Compound, Theory, Result
an adatom of K on free-standing monolayer 2H-MoS2, r²SCAN+rVV10, favoured charge state q for EF in the middle of the gap 1 e
Cr adsorbed on free-standing single-layer 2H-WS2, rev-vdW-DF2, favoured charge state q for EF in the middle of the gap 1 e
"in-layer Se_int in 2H-WSe2 (free-standing monolayer, εxx = εyy = −2%)", r²SCAN+rVV10, favoured charge state q for EF in the middle of the gap 0.00 e
copper atom replacing molybdenum in a free-standing 2H-MoSe2 monolayer, HSE, favoured charge state q for EF in the middle of the gap 0.00 e; most positive thermodynamically stable charge 1 e; lowest thermodynamically stable charge state -1 e